Computed values

Crystal	Symmetry	System	Theory	Remark	Energy of formation [eV]
tetragonal ordered Mg0.5Zn0.5Ga3	No. 123	H_i× defect, vs. pure elements, 32 atoms/cell	PBEsol	-	0.60
trigonal BeCdZnTe3	No. 156	Cd_Zn× defect, vs. pure elements, 24 atoms/cell	PBEsol	-	0.18
tetragonal Co5Se8	No. 119	V_Co× defect (6-fold site), Se-rich limit, 26-atom supercell	PBEsol	-	0.89
triclinic In6NP2As3	No. 1	V_P× defect (site 2 of 2), vs. pure elements, 24 atoms/cell	HSE06	doubtful: it includes the strain energy of another functional's geometry	2.34
triclinic Hf2VS3Se3	No. 1	v_Se× defect (site 2 of 3), vs. pure elements, 36 atoms/cell	SevenNet-l3i5 (machine-learned potential)	doubtful: it includes the strain energy of another functional's geometry	0.75
monoclinic TaW2MoSe8	No. 8	V_W× defect (site 1 of 2), vs. pure elements, 24 atoms/cell	rev-vdW-DF2	doubtful: it includes the strain energy of another functional's geometry	4.35
triclinic SrLa2P2N6	No. 2	V_P× defect, vs. pure elements, 33 atoms/cell	HSE06	doubtful: it includes the strain energy of another functional's geometry	5.42
orthorhombic HfTi2C	No. 65	V_Ti× defect, vs. pure elements, 36 atoms/cell	HSE06	doubtful: it includes the strain energy of another functional's geometry	4.33
Nb3Ru	Fm-3m	neutral C interstitial, 32-atom cell, from the pure elements	r2SCAN	-	0.51
InAlB2N4	Pmm2	neutral B vacancy, 32-atom cell, from the pure elements	MACE-MPA-0+D3(BJ) (machine-learned potential)	-	2.54
tetragonal Ti2NbMo5	No. 139	V_Mo× defect (next to 2 Mo, 2 Nb and 4 Ti), vs. pure elements, 32 atoms/cell	PET-OMat-S (machine-learned potential)	-	2.60
rhombohedral NaLaTi2O6	No. 146	V_Ti× defect (site 1 of 2), vs. pure elements, 40 atoms/cell	r2SCAN	-	16.08